DFT-PBE predicts that VNbCN (P3m1, No. 156) has a volume per atom of 10 Å^3/atom.

TPSS predicts that Si₂P₂O (Cmc2₁, No. 36) (+2% biaxial strain in the (001) plane) has a harmonic mean of the directional hole effective masses of 1.001 mₑ.

PBEsol+U predicts that NiO (R-3m) has a largest single-site spin moment (m_max) of 1.663 μ_B. In the lab, it shows an ordered moment of 2 μB (rhombohedral, for Ni, neutron diffraction).

PW91 predicts that LiBiCr₄O₈ (I-4m2, No. 119) (+3.6% uniaxial strain along [100]) has a computed Eg (direct) of 1.234 eV.